DFT results

According to r2SCAN+U, MgCr2O6 (space group Amm2, orthorhombic) has a rms displacement at 298 K (O, a) of 0.125 Å, a rms displacement at 298 K (O, b) of 0.137 Å and a rms displacement at 298 K (O, c) of 0.183 Å.
According to r2SCAN+rVV10, SbSiSe3 (space group R-3, rhombohedral) has a rms displacement at 298 K (Sb, c) of 0.168 Å, a rms displacement at 298 K (Sb, perpendicular to c) of 0.119 Å, a rms displacement at 298 K (Si, c) of 0.129 Å, a rms displacement at 298 K (Si, perpendicular to c) of 0.108 Å, a rms displacement at 298 K (Se, c) of 0.137 Å and a rms displacement at 298 K (Se, perpendicular to c) of 0.120 Å.
According to r2SCAN+U, mullite-type BiMn2O5 has a rms displacement at 298 K (O, a) of 0.088 Å, a rms displacement at 298 K (O, b) of 0.075 Å and a rms displacement at 298 K (O, c) of 0.071 Å.
At the DFT (r2SCAN) level, SrCu2S2 (space group Pnma, orthorhombic) shows a rms displacement at 298 K (S, a) of 0.095 Å, a rms displacement at 298 K (S, b) of 0.091 Å and a rms displacement at 298 K (S, c) of 0.085 Å.